DFT results

| formula | space group | theory | hole mass (harmonic mean over directions) [m_e] |
|---|---|---|---|
| trigonal LiSbSe2 | P3m1, No. 156 | TPSS | 0.080 |
| monoclinic Ga8Te2Se3S3 | Cm, No. 8 | rev-vdW-DF2 | 0.277 |